Simulation summary

Task: estimate the r²SCAN shifted to the HSE06 gap result for PbNaRbF6 (space group P312, #149).
Answer: threshold energy for direct absorption of 1 per micrometer 6.06 eV, theoretical blueshift of the absorption onset from the bandgap 0.22 eV, threshold energy for direct absorption of 10 per micrometer 6.29 eV, linear absorption coefficient (direct transitions, 589 nm) 0.00 per μm and ideal solar cell efficiency for a 0.5 μm thick absorber with direct absorption only 0.0 %

Q: What does r²SCAN shifted to the HSE06 gap give for ZnCuP4O12 (space group C2/c, #15)?
A: The threshold energy for direct absorption of 1 per micrometer is 5.02 eV, the theoretical blueshift of the absorption onset from the bandgap is 0.65 eV, the threshold energy for direct absorption of 10 per micrometer is 5.07 eV, the linear absorption coefficient (direct transitions, 589 nm) is 0.00 per μm and the ideal solar cell efficiency for a 0.5 μm thick absorber with direct absorption only is 0.0 %.

Task: estimate the r²SCAN shifted to the HSE06 gap result for LaC2IO6 (space group C2/c, #15).
Answer: threshold energy for direct absorption of 1 per micrometer 4.42 eV, theoretical blueshift of the absorption onset from the bandgap 0.07 eV, threshold energy for direct absorption of 10 per micrometer 5.21 eV, linear absorption coefficient (direct transitions, 589 nm) 0.00 per μm and ideal solar cell efficiency for a 0.5 μm thick absorber with direct absorption only 0.0 %

Q: What does r²SCAN shifted to the HSE06 gap give for NaAg2HF4 (space group Fmm2, #42)?
A: The threshold energy for direct absorption of 1 per micrometer is 3.95 eV, the theoretical blueshift of the absorption onset from the bandgap is 1.36 eV, the threshold energy for direct absorption of 10 per micrometer is 4.82 eV, the linear absorption coefficient (direct transitions, 589 nm) is 0.00 per μm and the ideal solar cell efficiency for a 0.5 μm thick absorber with direct absorption only is 0.0 %.